At the LAK on r2SCAN geometries level, an O atom (of a hydroxyl; neighbours Ga at 1.96 Å (which has 4 O), In at 2.20 Å (6 O), In at 2.49 Å (6 O); H at 0.982 Å; 0.98 Å from the defect) at interstitial H (charge +1; as a hydroxyl; nearest metals Zn at 2.4 Å, Ga at 2.5 Å, Ga at 2.6 Å, In at 2.8 Å and In at 3.0 Å) in low-density amorphous structure of InGaZnO4 at 4.75 grams per cubic centimetre (remark: such values missed their lab check; a learned potential made the glass; includes a lasting rearrangement of the glass) shows a C_Q(¹⁷O) of -5.40 MHz and a η (EFG) of 0.66.